DFT results

* HfCoSn (P-62m): r2SCAN+DMFT at 600 K with a fixed double counting, paramagnetic, with an assumed rate for phonons (remark: with mostly assumed scattering) dc resistivity ρ at T = 600 K (DMFT) 119 μΩ·cm, thermopower at 600 K from DMFT 11 μV K⁻¹